According to PBEsol with a finer k-mesh on r²SCAN+rVV10 geometries, an orthorhombic (Pca2_1) Hf₀.₅Zr₀.₅O₂(111) ferroelectric capacitor with Ru(0001) electrodes at zero bias (6 cation planes thick, ordered alloy, hcp Ru strained to fit the film, abrupt single-domain model, polarization counted from cubic fluorite, polarized from bottom to top, with one added H atom in the top electrode, one per 45 Å², neutral cell) (remark: not checked against measurements) has a formation energy of the added H (relative to H2 at 0 K, uncorrected) of -0.04 eV.